| Formula | Symmetry | System | Theory | Remark | Result |
|---|---|---|---|---|---|
| trigonal Mg2Zn2S3Se | #156 | +1% uniaxial strain along [11-20] | DFT (LDA) | - | volume per atom 21.2 Å³/atom |
| CdHg2ZnTe4 | P-4m2 | +2% biaxial strain in the (110) plane, other dimensions held | DFT (r2SCAN) | - | strain energy per atom 7.271 meV atom⁻¹; average in-plane normal stress (+ tensile, − compressive) 1.659 GPa |
| monoclinic PtTe5 | #10 | +3.38% shear strain between [010] and [100] | PBEsol+SOC | - | density of electronic states g(E) within roughly 0.2 eV on either side of the Fermi level 0.292 states/eV per atom |
| cubic Co2MnIn | #225 | - | DFT (r2SCAN) | without LO-TO splitting | highest optical phonon frequency at Γ 245 cm^-1 |
| AuAlSe2 | Pccm | - | HSE06+D3 | - | theoretical band-gap energy 2.43 eV |
| Ir3Ga2Al | P4/mmm | - | MACE-MPA-0 (machine-learned potential) | - | lowest zone-center optical phonon frequency (negative if imaginary) 70.89 cm^-1 |
| rhombohedral In5Ga2P7 | #160 | - | DFT-PBEsol | - | theoretical band-gap energy 0.58 eV |
| trigonal NaInSnF6 | #149 | - | DFT-PBEsol | - | hole effective mass m_h* harmonically averaged over directions 1.367 m_0; Voigt–Reuss–Hill shear modulus 7.91 GPa; Young's modulus (Voigt–Reuss–Hill average) 21.27 GPa; C11 41.99 GPa; C12 26.14 GPa |
| CTe2 | Pa-3 | at 6 GPa | HSE06+D3(BJ) | - | theoretical band-gap energy 0.27 eV |
| monoclinic Zn2F3I | #8 | - | HSE06+D3 | - | theoretical band-gap energy 4.33 eV |
| orthorhombic Li3Cl2At | #44 | +2.4% biaxial strain in the (001) plane | DFT-PBEsol | - | volume per atom 24.1 Å³/atom |
| tetragonal Y3Sc2In2N7 | #139 | - | DFT-PBEsol | without LO-TO splitting | highest optical phonon frequency at Γ 645 cm^-1 |
| rhombohedral Zn3Ga2Se6 | #146 | +2% uniaxial strain along [0001], other dimensions held | hybrid DFT (HSE06) | - | theoretical band-gap energy 2.22 eV |
| CaC2 | P42/mnm | - | r2SCAN+rVV10 | - | lowest zone-center optical phonon frequency (negative if imaginary) -85.69 cm^-1 |
| monoclinic ordered Hf0.5Zr0.5O2 | #7 | - | DFT-PBEsol | - | volume per atom 11.5 Å³/atom |
| tetragonal MgHf2Ir3 | #123 | - | AM05 | - | theoretical band-gap energy 0.00 eV |
| trigonal Sr2SCl2 | #164 | - | optB88-vdW | doubtful: it relaxed to a cell whose proportions differ from the given one's by over 8%; without LO-TO splitting | highest optical phonon frequency at Γ 220 cm^-1 |
| hexagonal Ca3Sr3As4P2 | #189 | - | MACE-MPA-0 (machine-learned potential) | - | K_0 45 GPa |
| cubic Ir3Co | #221 | on the lattice of Ir3Rh | DFT (LDA) | without LO-TO splitting | highest optical phonon frequency at Γ 172 cm^-1 |
| TaAu | P4/nmm | -1.2% uniaxial strain along [100] | DFT (r2SCAN) | - | density of electronic states g(E) within roughly 0.2 eV on either side of the Fermi level 0.718 states/eV per atom; mean carrier speed at the Fermi energy 5.391 10⁵ m/s; uniaxial stress σ (positive in tension) -2.886 GPa |
| orthorhombic MgCd5Te6 | #21 | +1.5% shear strain between [010] and [001] | SevenNet-l3i5 (machine-learned potential) | - | strain energy per atom 0.411 meV atom⁻¹; shear stress 0.243 GPa |
| orthorhombic ordered Si0.5Sn0.5 | #51 | at 2 GPa | LDA (VWN) | - | theoretical band-gap energy 0.00 eV |
| monoclinic MgZnPb2Br8 | #12 | -3% uniaxial strain along [010] | HLE17 | - | theoretical band-gap energy 3.37 eV |
| chalcopyrite silver indium ditelluride | - | -2.4% biaxial strain in the (100) plane | MACE-MPA-0 (machine-learned potential) | - | lowest zone-center optical phonon frequency (negative if imaginary) 27.05 cm^-1 |